crystal, space group, theory, energy of formation [eV per atom]
Cs3Co3FeO8, P-4, r2SCAN+U, -1.41